First-principles data

With DFT-PBEsol, we obtain for tetragonal Cu2TlAlSe4 [I-42m] an elastic stiffness constant C44 of 32.17 GPa, a ν_VRH of 0.339, an isotropic aggregate V_P of 3.942 km s⁻¹, a shear sound speed (polycrystalline) of 1.944 km s⁻¹ and a Θ_D (elastic) of 228.1 K.
Calculations on cubic IrCo7 [Fm-3m] with DFT-PBEsol yield an elastic stiffness constant C44 of 173.8 GPa, a highest spin magnetic moment among all atomic sites of 1.890 Bohr magnetons, a ν_VRH of 0.275, an isotropic aggregate V_P of 5.954 km s⁻¹, a shear sound speed (polycrystalline) of 3.316 km s⁻¹ and a Θ_D (elastic) of 494.7 K.
Calculations on cubic RuNiZnGa [F-43m] with rVV10 yield an elastic stiffness constant C44 of 90.36 GPa, a ν_VRH of 0.322, an isotropic aggregate V_P of 5.307 km s⁻¹, a shear sound speed (polycrystalline) of 2.721 km s⁻¹ and a Θ_D (elastic) of 382.6 K.
Calculations on rhombohedral CsFeF6 [R-3m] with DFT-PBEsol yield an elastic stiffness constant C44 of 2.79 GPa, a highest spin magnetic moment among all atomic sites of 2.240 Bohr magnetons, a ν_VRH of 0.324, an isotropic aggregate V_P of 2.360 km s⁻¹, a shear sound speed (polycrystalline) of 1.203 km s⁻¹ and a Θ_D (elastic) of 155.0 K.
With PET-OMAD-S (machine-learned potential), we obtain for tetragonal PtPdPb4 [P4/mmm] an elastic stiffness constant C44 of 10.76 GPa, a ν_VRH of 0.384, an isotropic aggregate V_P of 2.594 km s⁻¹, a shear sound speed (polycrystalline) of 1.125 km s⁻¹ and a Θ_D (elastic) of 129.2 K.
With PET-OMat-S (machine-learned potential), we obtain for trigonal ordered Ga0.625Al0.375P [P3m1] an elastic stiffness constant C44 of 39.60 GPa, a ν_VRH of 0.250, a Vickers hardness (empirical model) of 7.139 GPa, an isotropic aggregate V_P of 6.493 km s⁻¹, a shear sound speed (polycrystalline) of 3.749 km s⁻¹ and a Θ_D (elastic) of 449.9 K.
With DFT-PBEsol, we obtain for hexagonal Fr3OI [P63/mmc] an elastic stiffness constant C44 of 3.10 GPa, a ν_VRH of 0.281, an isotropic aggregate V_P of 1.685 km s⁻¹, a shear sound speed (polycrystalline) of 0.930 km s⁻¹ and a Θ_D (elastic) of 89.36 K.
With DFT-PBEsol, we obtain for tetragonal CdIn2GeN4 [I-42m] an elastic stiffness constant C44 of 90.04 GPa, a ν_VRH of 0.317, an isotropic aggregate V_P of 5.747 km s⁻¹, a shear sound speed (polycrystalline) of 2.975 km s⁻¹ and a Θ_D (elastic) of 409.3 K.
Calculations on tetragonal BaZnAgGe2 [I-4m2] with PET-OMAD-S (machine-learned potential) yield an elastic stiffness constant C44 of 36.22 GPa, a ν_VRH of 0.275, an isotropic aggregate V_P of 3.862 km s⁻¹, a shear sound speed (polycrystalline) of 2.152 km s⁻¹ and a Θ_D (elastic) of 256.4 K.
Calculations on hexagonal Sc3Pd2Ga3Si [P-62m] with DFT-PBEsol yield an elastic stiffness constant C44 of 55.44 GPa, a ν_VRH of 0.286, an isotropic aggregate V_P of 5.416 km s⁻¹, a shear sound speed (polycrystalline) of 2.967 km s⁻¹ and a Θ_D (elastic) of 383.4 K.
With HSE12s, we obtain for MgCuAl [I4mm] an elastic stiffness constant C44 of 36.16 GPa, a ν_VRH of 0.329, an isotropic aggregate V_P of 5.213 km s⁻¹, a shear sound speed (polycrystalline) of 2.631 km s⁻¹ and a Θ_D (elastic) of 347.9 K.
Calculations on tetragonal LaMg2Ag4 [I4/mmm] with PET-OMAD-S (machine-learned potential) yield an elastic stiffness constant C44 of 14.49 GPa, a ν_VRH of 0.350, an isotropic aggregate V_P of 3.563 km s⁻¹, a shear sound speed (polycrystalline) of 1.710 km s⁻¹ and a Θ_D (elastic) of 209.7 K.